CaLa₂CoNi (Pm) by HSE06 => calculated electronic band gap 0.00 eV